orthorhombic Co₂ThGeC (space group Cmcm) by r2SCAN meta-GGA → Co quadrupolar coupling constant CQ (absolute value) 25.0 MHz, max. NQR freq. (Co) 5.30 MHz, electric field gradient Vzz at Ge -3.37 ×10²¹ V/m², EFG asymmetry parameter η at the Ge site 0.69, Ge quadrupolar coupling constant CQ (absolute value) 16.0 MHz, max. NQR freq. (Ge) 2.56 MHz
ThHTeI (space group R3m) by r²SCAN+rVV10 → H quadrupolar coupling constant CQ (absolute value) 0.028 MHz, max. NQR freq. (H) 0.021 MHz, electric field gradient Vzz at Te 4.16 ×10²¹ V/m², EFG asymmetry parameter η at the Te site 0.00, electric field gradient Vzz at I 5.85 ×10²¹ V/m², EFG asymmetry parameter η at the I site 0.00
hexagonal Ta₃AsS₃ (space group P6₃/m) by r2SCAN meta-GGA → As quadrupolar coupling constant CQ (absolute value) 0.879 MHz, max. NQR freq. (As) 0.440 MHz, electric field gradient Vzz at S -2.02 ×10²¹ V/m², EFG asymmetry parameter η at the S site 0.78, S quadrupolar coupling constant CQ (absolute value) 3.39 MHz, max. NQR freq. (S) 1.86 MHz
tetragonal AlMo₂V₃ (space group P4/mmm) by r2SCAN meta-GGA → Al quadrupolar coupling constant CQ (absolute value) 5.96 MHz, max. NQR freq. (Al) 1.79 MHz
monoclinic HgLiO (space group C2/m) by r²SCAN+rVV10 → O quadrupolar coupling constant CQ (absolute value) 5.34 MHz, max. NQR freq. (O) 1.58 MHz
tetragonal Ta₂La₃As₂N₄ (space group I4/mmm) by r2SCAN meta-GGA → As quadrupolar coupling constant CQ (absolute value) 21.4 MHz, max. NQR freq. (As) 10.7 MHz, electric field gradient Vzz at N 3.20 ×10²¹ V/m², EFG asymmetry parameter η at the N site 0.39, N quadrupolar coupling constant CQ (absolute value) 1.58 MHz, max. NQR freq. (N) 1.34 MHz
tetragonal GaZnAu₂Ca (space group I4̄m2) by r2SCAN meta-GGA → Zn quadrupolar coupling constant CQ (absolute value) 2.09 MHz, max. NQR freq. (Zn) 0.628 MHz, electric field gradient Vzz at Ga -2.76 ×10²¹ V/m², EFG asymmetry parameter η at the Ga site 0.00, Ga quadrupolar coupling constant CQ (absolute value) 11.4 MHz, max. NQR freq. (Ga) 5.71 MHz
tetragonal Zn₄Cu₂Pt (space group I4/mmm) by r2SCAN meta-GGA → Zn quadrupolar coupling constant CQ (absolute value) 23.3 MHz, max. NQR freq. (Zn) 6.19 MHz